DFT results

Crystal, Space group, Case, Method, Remark, Result
wurtzite gallium nitride, P6_3mc, "gallium-site tantalum, under the most favourable growth conditions for the dopant, Δμ_Ta = -1.4 eV and Δμ_Ga = 0 eV relative to the elemental phases", r2SCAN with HSE06 band edges, not checked against measurements, formation energy with Fermi level at valence band top (charge +2) -2.65 eV; formation energy with Fermi level in mid gap 0.56 eV
cobalt (Co), P6_3/mmc, "unsupported (0001) film with a thickness of 1.78 nm, made, d = 9 ML, current parallel to [1-100], T = 300 K", r2SCAN on rescaled PBEsol geometries, not checked against measurements, ballistic conductance per width (Fermi level shifted by -0.2 eV) 21.8 G₀/nm; ballistic conductance per width (Fermi level shifted by -0.1 eV) 23.0 G₀/nm; ballistic conductance per width (Fermi level shifted by +0.1 eV) 24.7 G₀/nm; ballistic conductance per width (Fermi level shifted by +0.2 eV) 24.6 G₀/nm
Hf(HN(CH3)2)(NH2) fragment on the hafnium/N-terminated HfN(100) surface, -, -, RPBE//rev-vdW-DF2, the same calculation in rev-vdW-DF2 missed its lab check; the program warned about an electronic state, "formation energy (against Hf(s), CH4(g), NH3(g) and H2(g)) 2.13 eV"
"amorphous mixed oxide of indium, gallium and zinc in the atomic proportions 2:2:1", -, "O atom (bonded to 1 In and 2 Ga; to 1 In and 3 Ga without the defect; 2.80 Å from the defect) at interstitial H (charge +1; as a hydroxyl; nearest metals Ga at 2.4 Å, Zn at 2.5 Å, Ga at 2.5 Å, Ga at 2.8 Å and In at 2.9 Å)", LAK on r2SCAN geometries, such values missed their lab check; a learned potential made the glass; includes a lasting rearrangement of the glass, quadrupole coupling C_Q of ¹⁷O 5.56 MHz
magnesium oxide (MgO), Fm-3m, "magnesium monovacancy, charge state 0, S = 1, approximate D4h symmetry", PBEsol on HSE06 geometries, "HSE06, which gave the structure, may spread the hole too far", net spin on all the Mg atoms -0.02 electrons; net spin on all the O atoms 2.02 electrons
Si(111) with a full monolayer of H in on-top sites, -, "band of the C-H stretch of CH2 bonded to C and N (the higher in wavenumber of 2 such; 3 modes per cell) at the reacting site after the step Si-H* + Hf(NEtMe)4 → Si-Hf(NEtMe)3* + HNEtMe, computational cell 1.2 nm² in area", PBEsol, the product may have lower forms, mean length of the stretching bonds 1.106 Å
"Y-doped layered hexagonal Al0.67Sc0.33N (8.33% of cation sites, layers held flat)", -, "epitaxially strained to the (0001) plane of the wurtzite phase at -1% biaxial strain, single Al28Sc16Y4N48 SQS", r2SCAN+rVV10, -, volume per cation site 21.70 Å³; c/a ratio 1.403; mean in-plane stress (positive if tensile) -28.4 GPa
Si2H6 adsorbed on Mo(110) already carrying 6.2 I adatoms per square nanometre, -, slab area 1.12 × 10⁻¹⁴ cm² per cell, r2SCAN+rVV10//rev-vdW-DF2, the same calculation in rev-vdW-DF2 missed its lab check on clean surfaces; it may split as it lands, adsorption energy (negative if bound) -0.34 eV
reaction Cu(cod)* → Cu(cyclo[CCH2CH2CHCHCH2CH2CH])* + H* on Al-terminated θ-CuAl2(001), -, "cod: 1,5-cyclooctadiene", harmonic transition-state theory on rev-vdW-DF2, this method missed its lab check on barriers; the surface itself rearranges, "log10 of the backward rate constant in s⁻¹ (300 °C, per site at unit coverages) 6.4"
In-Ga-O in the amorphous phase (In:Ga at. ratio 1:5), -, "O atom (bonded to 2 In and 2 Ga; 3.51 Å from the defect) at an O vacancy holding one H (charge +1; as H on metal; the missing O was bonded to 3 Ga; nearest metals Ga at 1.9 Å, Ga at 2.1 Å, Ga at 2.3 Å, In at 3.0 Å and Ga at 3.4 Å)", r2SCAN, "not checked against measurements; a learned potential made the glass; without the cell's charged background, about 0.2 eV higher per unit of positive charge; with the core hole its sign may differ", initial-state O 1s binding-energy shift (relative to its element's mean in the defect-free film) 0.10 eV; initial-state O 1s binding-energy shift (relative to the same atom without the defect) 0.01 eV
gas-phase dissociative electron attachment e⁻ + SnCl2(OMe) → SnCl(OMe)⁻ + Cl, -, -, r2SCAN-D4//ωB97X-D3(BJ), not checked against measurements, thermochemical threshold energy at 0 K 0.84 eV
B-tantala, C2/c, "tantalum-site lanthanum, under the most favourable growth conditions for the dopant, Δμ_La = -9.36 eV and Δμ_Ta = -8.07 eV relative to the elemental phases", r2SCAN with HSE06 band edges, not converged with the cell's size; not checked against measurements, formation energy with Fermi level at valence band top (charge -2) 8.32 eV; formation energy with Fermi level in mid gap 3.58 eV
gaseous TiCp, -, name: (cyclopentadienyl)titanium, ωB97M-V without VV10//ωB97X-D3(BJ), a ground state's spin is unsure, dipole moment 1.32 D
adsorbate-free m-ZrO2(-111), -, "ligand transfer O* + Hhfac → O-H* + hfac*, which hands hfac to a top Zr atom (originally bonded to 6 O), periodic surface cell, 1.33 nm² in area", r2SCAN+rVV10, -, zero-point correction to the reaction energy (from the separated reactants to the product) 0.00 eV
gaseous TaClBr⁺, -, "triplet, cation of: bromochlorotantalum", PBE0-D3(BJ)//ωB97X-D3(BJ), "the singlet is spin-contaminated, so the true gap is probably about twice this", electronic energy of the singlet relative to the triplet 0.21 eV
germanium (100)-(2×1) surface with one OH group and one hydrogen atom per dimer and the groups lined up on one side of the row, -, "band of the Ge-O stretch of OH bonded to Ge (2 modes per cell) at the reacting site before the step O-H* + Hf(NMe2)4 → O-Hf(NMe2)3* + HNMe2, computational cell 1.3 nm² in area", PBEsol, "not checked against measurements; rough, from few k-points", "infrared intensity (per cell, summed over both in-plane directions) 73 km/mol"
amorphous InGaZnO4, -, "O atom (neighbours Ga at 1.87 Å (which has 4 O), Ga at 1.93 Å (5 O), In at 2.09 Å (5 O); 2.91 Å from the defect) at an O vacancy holding one H (charge +1; as H on metal; the missing O was bonded to 2 In and 1 Ga; nearest metals Ga at 1.8 Å, In at 2.2 Å, In at 3.0 Å, Ga at 3.7 Å and Ga at 3.7 Å)", r2SCAN, such values missed their lab check; a learned potential made the glass, quadrupole coupling C_Q of ¹⁷O 4.44 MHz; field-gradient asymmetry η 0.21
N2 on the (111) surface of platinum, -, -, rev-vdW-DF2, -, shortest bond from adsorbate N to surface Pt 1.96 Å; N-N bond length within the adsorbate 1.11 Å
the reaction RhH(CO)4* → RhH(CO)3* + CO* on Rh(111), -, -, rev-vdW-DF2, "this method missed its lab check; the barrier may be far too high, as the path may not begin at the reactant's lowest pose; it probably has a faster way to split", energy of the transition state relative to the gas-phase reactant -3.44 eV
"dehydrated a-SiO2 (strained, exposed Si sites, 1.4 free OH nm⁻²)", -, "C atom (bonded to 3 H and Si; C-Si 1.87 Å; one of 5 alike) of intact adsorbed SiMe3(NHSiMe3), adsorbed at a surface density of 0.69 × 10¹⁴ per cm²", HSE06 ΔSCF on r2SCAN+rVV10 geometries, "not checked against measurements; one small patch, and a learned potential made the glass; the surface is metastable, as it has a lower form", core-level C 1s binding-energy shift (relative to C bonded to 3 H and Si in gaseous SiMe3(NHSiMe3)) 1.10 eV
reaction TiCpCl3* → TiCpCl2* + Cl* on Al-terminated γ-TiAl(110), -, -, harmonic transition-state theory on optB88-vdW//rev-vdW-DF2, "the same calculation in rev-vdW-DF2 missed its lab check on barriers; only an estimate, as no saddle converged", "log10 of the forward rate constant in s⁻¹ (200 °C) 9.9; log10 of the forward rate constant in s⁻¹ (300 °C) 10.2; log10 of the forward rate constant in s⁻¹ (400 °C) 10.4; log10 of the backward rate constant in s⁻¹ (300 °C, per site at unit coverages) 4.6; log10 of the reaction probability per collision from the gas (300 °C) 0.0"
bare (110)-oriented tungsten surface, -, "Cl atom (bonded to 3 W of the surface; one of 2 alike) of reacted AlCl3 (split into AlCl (on W) and 2 × Cl (on W)), adsorbed at a surface density of 0.88 × 10¹⁴ per cm²", r2SCAN+rVV10, other products may be lower, shortest bond length Cl-W (to the surface) 2.48 Å; longest bond length Cl-W (to the surface) 2.58 Å; height above the adsorbate-free surface's top heavy atom 1.9 Å
surface reaction CH3C(C)C(CH)CH3_ads → CH3C(C)C(C)CH3_ads + H_ads on single-crystal Ru(0001), -, -, harmonic transition-state theory on RPBE//rev-vdW-DF2, -, "log10 of the forward rate constant in s⁻¹ (200 °C) 11.0; log10 of the forward rate constant in s⁻¹ (300 °C) 11.4; log10 of the forward rate constant in s⁻¹ (400 °C) 11.7; log10 of the backward rate constant in s⁻¹ (300 °C, per site at unit coverages) 8.2"
K single atom + V_Se(top) in free-standing 1H-MoSe2 monolayer, -, -, rev-vdW-DF2 on r2SCAN+rVV10 geometries, not checked against measurements, barrier to pass through the sheet from where it lands (from above) 7.53 eV; barrier to pass through the sheet from where it lands (from below) 7.06 eV